crystal	space group	system	functional	remark	result
Ti4CoAlN2	P-6m2	+3% uniaxial strain along [0001], other dimensions held	WC	-	electronic density of states near the Fermi level (within about 0.2 eV) 0.782 states/eV per atom; strain energy per atom 11.20 meV atom⁻¹; uniaxial stress (tension positive) 9.281 GPa
B2 HgLi	-	-	r2SCAN+D3(BJ)	-	electronic density of states near the Fermi level (within about 0.2 eV) 0.280 states/eV per atom; average vF 12.83 10⁵ m/s; G_VRH 22.25 GPa; Young's modulus (Voigt–Reuss–Hill average) 56.53 GPa; elastic constant C11 56.85 GPa; elastic constant C12 33.13 GPa
cubic NiNbSi	F-43m	-	r²SCAN	-	electronic density of states near the Fermi level (within about 0.2 eV) 0.836 states/eV per atom; average vF 3.438 10⁵ m/s
Mn3Fe3GaSi	R3m	+1.5% uniaxial strain along [0001]	LAK	-	electronic density of states near the Fermi level (within about 0.2 eV) 0.567 states/eV per atom; spin polarisation near the Fermi level -26.10 %; largest atomic spin magnetic moment 3.190 μ_B
tetragonal SnCuO2	P4mm	-	LDA+U	doubtful	electronic density of states near the Fermi level (within about 0.2 eV) 0.386 states/eV per atom
orthorhombic MoW	Cmmm	+1% biaxial strain parallel to (001)	r²SCAN	doubtful: the k-mesh, or the interpolation on it, may be too coarse	electronic density of states near the Fermi level (within about 0.2 eV) 0.486 states/eV per atom
rhombohedral GaCuF4	R-3m	at the lattice parameters of CuInF4	GGA-PBEsol	doubtful	electronic density of states near the Fermi level (within about 0.2 eV) 0.309 states/eV per atom
orthorhombic AlRuAuRh	Pmmm	at 9 gigapascals	LDA	-	electronic density of states near the Fermi level (within about 0.2 eV) 0.700 states/eV per atom; average vF 3.921 10⁵ m/s
rhombohedral Al3Ir	R-3m	uniaxial strain ε = -0.8% along [1-100]	LDA	-	electronic density of states near the Fermi level (within about 0.2 eV) 0.392 states/eV per atom
monoclinic SnNiAg2	Pm	-	GGA-PBE	-	electronic density of states near the Fermi level (within about 0.2 eV) 0.500 states/eV per atom
AgCuIn2	Pmm2	at 16 GPa	r²SCAN	-	electronic density of states near the Fermi level (within about 0.2 eV) 0.225 states/eV per atom; average vF 10.17 10⁵ m/s
cubic CuAl	Pm-3m	-	WC	-	electronic density of states near the Fermi level (within about 0.2 eV) 0.340 states/eV per atom; average vF 9.536 10⁵ m/s
palladium bromide	-	sheet, at the lattice parameters of NiBr2	GGA-PBE	-	electronic density of states near the Fermi level (within about 0.2 eV) 1.968 states/eV per atom
tetragonal tantalum digermanide	I4/mmm	uniaxial strain ε = +3% along [100]	rev-vdW-DF2	-	electronic density of states near the Fermi level (within about 0.2 eV) 0.290 states/eV per atom; average vF 7.683 10⁵ m/s; strain energy per atom 8.030 meV atom⁻¹; uniaxial stress (tension positive) 4.846 GPa
rhombohedral CuPt	R-3m	-	GGA-PBE	-	electronic density of states near the Fermi level (within about 0.2 eV) 0.563 states/eV per atom; average vF 6.017 10⁵ m/s; Drude ħω_p (rms average over x, y and z) 6.762 eV; intraband plasma frequency ωp (E ∥ ab) 7.356 eV; ħω_p,c 5.383 eV; mean ρ0 × λ over crystal directions 8.244 10⁻¹⁶ Ω m²
trigonal SnSi2	P-3m1	-	GGA-PBE	-	electronic density of states near the Fermi level (within about 0.2 eV) 0.243 states/eV per atom